vapor-phase conversion of WF6 and Al(C2H5)3 into W(C2H5)F5 and Al(C2H5)2F by exchange of ligands by ωB97X-D3(BJ) -> d(W-F) for the reacting bond of reactant 1 1.84 Å, MBO(W–F) for the reacting bond in the first reactant 1.09, Hirshfeld charge of W in the first reactant 0.99 e, second reactant's reacting Al–C bond length 1.96 Å, Mayer bond index for the Al-C bond that reacts in the second reactant 1.03, Hirshfeld charge on Al in the second reactant 0.57 e
the gas-phase reaction WF6 + HOSiH2OSiH2OH → W(OSiH2OSiH2OH)F5 + HF, second reactant: a molecular model of a pair of neighbouring silanols; surface modeled: silica by ωB97X-D3(BJ) -> d(W-F) for the reacting bond of reactant 1 1.84 Å, MBO(W–F) for the reacting bond in the first reactant 1.09, Hirshfeld charge of W in the first reactant 0.99 e, H-O distance (shorter reacting bond in the second reactant) 0.96 Å, H-O Mayer bond order (shorter reacting bond in the second reactant) 0.94, H-O distance (longer reacting bond in the second reactant) 0.97 Å
transition structure for formation of WClF5 and BCl2F via gas-phase ligand exchange of WF6 with BCl3, singlet path, step 1 of 2 by ωB97X-D3(BJ) -> interatomic distance R(W-F) for the bond cleaved during the reaction 1.95 Å, bond order (Mayer) of the W–F bond broken on going from reactants to products 0.72, interatomic distance R(B-Cl) for the bond cleaved during the reaction 1.82 Å, bond order (Mayer) of the B–Cl bond broken on going from reactants to products 1.04, W–Cl distance (bond formed in the reaction) 2.89 Å, Mayer bond order for the tungsten–chlorine bond established in the course of the reaction 0.31
transition structure for formation of WHF5 and AlH2F via gas-phase ligand exchange of WF6 with AlH3, singlet path, step 2 of 2 by ωB97X-D3(BJ) -> interatomic distance R(W-F) for the bond cleaved during the reaction 2.20 Å, bond order (Mayer) of the W–F bond broken on going from reactants to products 0.35, interatomic distance R(Al-H) for the bond cleaved during the reaction 2.01 Å, bond order (Mayer) of the Al–H bond broken on going from reactants to products 0.17, W–H distance (bond formed in the reaction) 1.74 Å, Mayer bond order for the tungsten–hydrogen bond established in the course of the reaction 0.76
gaseous WF2Cl4, name: tetrachlorodifluorotungsten by ωB97X-D3(BJ) -> distance from central W to ligand F 1.839 Å, distance from central W to ligand Cl 2.273 Å, smallest Cl–W–Cl valence angle 90 degrees, max. bond angle Cl-W-Cl 180 degrees, Cl–W–F angle 90 degrees, ∠F–W–F 180 degrees
the reactant complex of the gas-phase ligand exchange WF6 + Al(C2H5)3 → W(C2H5)F5 + Al(C2H5)2F, singlet by ωB97X-D3(BJ) -> interatomic distance R(W-F) for the bond cleaved during the reaction 1.87 Å, bond order (Mayer) of the W–F bond broken on going from reactants to products 0.91, interatomic distance R(Al-C) for the bond cleaved during the reaction 1.97 Å, bond order (Mayer) of the Al–C bond broken on going from reactants to products 1.03, W–C distance (bond formed in the reaction) 4.28 Å, Mayer bond order for the tungsten–carbon bond established in the course of the reaction 0.00
gaseous WF2Cl4⁺, doublet, cation of: tetrachlorodifluorotungsten by ωB97X-D3(BJ) -> distance from central W to ligand F 1.819 Å, shortest distance from the central tungsten atom to a ligand chlorine atom 2.184 Å, max. central atom-ligand distance d(W-Cl) 2.394 Å, smallest Cl–W–Cl valence angle 64 degrees, max. bond angle Cl-W-Cl 158 degrees, smallest Cl–W–F bond angle 87 degrees
WF6···SiH(NH2)3 reactant complex on the gas-phase pathway to WHF5 + SiF(NH2)3, singlet; second reactant: a molecular model of a hydride on nitride; surface modeled: silicon nitride by ωB97X-D3(BJ) -> interatomic distance R(W-F) for the bond cleaved during the reaction 1.88 Å, bond order (Mayer) of the W–F bond broken on going from reactants to products 0.97, interatomic distance R(Si-H) for the bond cleaved during the reaction 1.47 Å, bond order (Mayer) of the Si–H bond broken on going from reactants to products 0.98, W–H distance (bond formed in the reaction) 3.75 Å, Mayer bond order for the tungsten–hydrogen bond established in the course of the reaction 0.00
gas-phase reaction WF6 + cyclo[NHSiH2NHSiH2] → W(NHSiH2NHSiH2F)F5, second reactant: a molecular model of a silazane ring of two Si; surface modeled: silicon nitride by ωB97X-D3(BJ) -> W–F distance in the product (broken bond) 5.97 Å, Mayer's bond order for the ruptured tungsten-fluorine bond in the reaction product 0.00, length of the newly formed W–N bond in the product 1.92 Å, Mayer's bond order for the new tungsten-nitrogen bond in the reaction product 1.33, length of the newly formed Si–F bond in the product 1.60 Å, Mayer's bond order for the new silicon-fluorine bond in the reaction product 1.10
gas-phase proton-transfer reaction WOF4 + CH3OH → WO(CH3O)F3 + HF by ωB97X-D3(BJ) -> d(W-F) for the reacting bond of reactant 1 1.85 Å, MBO(W–F) for the reacting bond in the first reactant 1.02, Hirshfeld charge of W in the first reactant 1.01 e, second reactant's reacting H–O bond length 0.96 Å, Mayer bond index for the H-O bond that reacts in the second reactant 0.98
gaseous WF5(OtBu) by PBE0-D3(BJ) -> W-F bond distance, center to ligand 1.848 Å, W-O bond distance, center to ligand 1.795 Å, intrinsic atomic orbital charge on the central W 2.37 e, q(W) of the central atom from Bader analysis 3.49 e
the gas-phase reaction WF6 + cyclo[OSiH2OSiH2] → W(OSiH2OSiH2F)F5, second reactant: a molecular model of a siloxane ring of two Si; surface modeled: silica by ωB97X-D3(BJ) -> W–F distance in the product (broken bond) 5.88 Å, Mayer's bond order for the ruptured tungsten-fluorine bond in the reaction product 0.00, length of the newly formed W–O bond in the product 1.83 Å, Mayer's bond order for the new tungsten-oxygen bond in the reaction product 1.25, length of the newly formed Si–F bond in the product 1.60 Å, Mayer's bond order for the new silicon-fluorine bond in the reaction product 1.11
gas-phase insertion transition state [WF6···SiF2]‡ leading to W(SiF3)F5, singlet path by ωB97X-V -> length of the W-F bond being cleaved 1.94 Å, W–F Mayer BO (bond being broken) 0.76, length of the forming W–Si bond 3.12 Å, Mayer bond order (MBO) of the W–Si bond being formed 0.34, length of the forming Si–F bond 2.23 Å, Mayer bond order (MBO) of the Si–F bond being formed 0.21
gas-phase reaction WF6 + SiH(OSiH3)3 → W(Si(OSiH3)3)F5 + HF, second reactant: a molecular model of a hydride; surface modeled: silica by ωB97X-D3(BJ) -> d(W-F) for the reacting bond of reactant 1 1.84 Å, MBO(W–F) for the reacting bond in the first reactant 1.09, Hirshfeld charge of W in the first reactant 0.99 e, second reactant's reacting H–Si bond length 1.47 Å, Mayer bond index for the H-Si bond that reacts in the second reactant 0.97
product complex (PC) for the abstraction WF6(g) + SiCl3(g) → WF5(g) + SiCl3F(g), doublet by ωB97X-D3(BJ) -> interatomic distance R(W-F) for the bond cleaved during the reaction 2.31 Å, bond order (Mayer) of the W–F bond broken on going from reactants to products 0.18, Si–F distance (bond formed in the reaction) 1.63 Å, Mayer bond order for the silicon–fluorine bond established in the course of the reaction 0.92
product complex for the gas-phase abstraction reaction WF6 + H → WF5 + HF, doublet by ωB97X-D3(BJ) -> interatomic distance R(W-F) for the bond cleaved during the reaction 2.31 Å, bond order (Mayer) of the W–F bond broken on going from reactants to products 0.25, H–F distance (bond formed in the reaction) 0.94 Å, Mayer bond order for the hydrogen–fluorine bond established in the course of the reaction 0.90
transition structure for the gas-phase conversion of WF6 and Si(NH2)4 into W(NH2)F5 and SiF(NH2)3, singlet path; second reactant: a molecular model of an amino group; surface modeled: silicon nitride by ωB97X-D3(BJ) -> length of the W-F bond being cleaved 2.03 Å, W–F Mayer BO (bond being broken) 0.59, length of the Si-N bond being cleaved 1.94 Å, Si–N Mayer BO (bond being broken) 0.74, length of the forming W–N bond 2.15 Å, Mayer bond order (MBO) of the W–N bond being formed 0.73
intermediate complex in the ligand exchange WOF4 + AlH3 → WH(O)F3 + AlH2F in the gas phase, singlet, with both the old and the new bonds by ωB97X-V -> interatomic distance R(W-F) for the bond cleaved during the reaction 2.24 Å, bond order (Mayer) of the W–F bond broken on going from reactants to products 0.26, interatomic distance R(Al-H) for the bond cleaved during the reaction 1.87 Å, bond order (Mayer) of the Al–H bond broken on going from reactants to products 0.29, W–H distance (bond formed in the reaction) 1.83 Å, Mayer bond order for the tungsten–hydrogen bond established in the course of the reaction 0.63
the gas-phase ligand exchange WF6 + AlCl3 → WClF5 + AlCl2F by ωB97X-D3(BJ) -> d(W-F) for the reacting bond of reactant 1 1.84 Å, MBO(W–F) for the reacting bond in the first reactant 1.09, Hirshfeld charge of W in the first reactant 0.99 e, second reactant's reacting Al–Cl bond length 2.07 Å, Mayer bond index for the Al-Cl bond that reacts in the second reactant 1.27, Hirshfeld charge on Al in the second reactant 0.54 e
the transition state of the gas-phase ligand exchange WOF4 + Zn(C2H5)2 → WO(C2H5)F3 + Zn(C2H5)F, singlet path by ωB97X-V -> length of the W-F bond being cleaved 2.03 Å, W–F Mayer BO (bond being broken) 0.55, length of the Zn-C bond being cleaved 2.39 Å, Zn–C Mayer BO (bond being broken) 0.27, length of the forming W–C bond 2.34 Å, Mayer bond order (MBO) of the W–C bond being formed 0.69
gaseous WF5(OH) by PBE0-D3(BJ) -> W-F bond distance, center to ligand 1.842 Å, W-O bond distance, center to ligand 1.835 Å, intrinsic atomic orbital charge on the central W 2.41 e, q(W) of the central atom from Bader analysis 3.52 e
the gas-phase ligand exchange WOF4 + SiH2Cl2 → WOClF3 + SiH2ClF by ωB97X-D3(BJ) -> d(W-F) for the reacting bond of reactant 1 1.85 Å, MBO(W–F) for the reacting bond in the first reactant 1.02, Hirshfeld charge of W in the first reactant 1.01 e, second reactant's reacting Si–Cl bond length 2.04 Å, Mayer bond index for the Si-Cl bond that reacts in the second reactant 1.18, Hirshfeld charge on Si in the second reactant 0.35 e
saddle point for the gas-phase WF6 + Si2Cl6 → W(SiCl3)F5 + SiCl3F silylation reaction, singlet path by ωB97X-D3(BJ) -> length of the W-F bond being cleaved 2.07 Å, W–F Mayer BO (bond being broken) 0.46, d(Si–Si) of the breaking bond 2.53 Å, Mayer bond order for the silicon–silicon bond being cleaved 0.68, length of the forming W–Si bond 3.47 Å, Mayer bond order (MBO) of the W–Si bond being formed 0.22